* ZnMgSSe (P3m1, #156): HSE06@PBE computed smallest direct gap 2.931 eV
* NbTiPb2O6 (P4/mmm, #123), -2.25% (001) biaxial strain: MACE-MPA-0 (machine-learned potential) volume 13.0 Å³/atom
* double perovskite NbScBa2O6 (Fm-3m, #225): GW (G0W0 from PBEsol) computed band gap 4.28 eV
* Zn5CdO6 (P3m1, #156): PBE0 computed band gap 2.35 eV